ZnF2(110), top Zn atom (originally bonded to 5 F) carrying 2 OH (the surface has 2 F fewer), 1.65 nm² cell by r2SCAN+rVV10 => Bader charge of the Zn atom 1.45 e, total Bader charge of the ligands -1.23 e, outward displacement of the Zn atom 0.07 Å, length of the Zn atom's shortest bond to the surface 1.98 Å, number of the Zn atom's remaining bonds to the surface 3